Simulation summary

According to HSE, LaYO3 (lanthanum yttriate) in Pnma has an atomic volume of 14 Å³/atom.